DFT results

r2SCAN predicts that a monoclinic Mo1 O5 Zr1(100) slab (C2/c) has an ionization energy of 7.5 eV.

r2SCAN gives the (100) surface of ZnSc2O4 (Fd-3m) an ionization energy of 5.7 eV.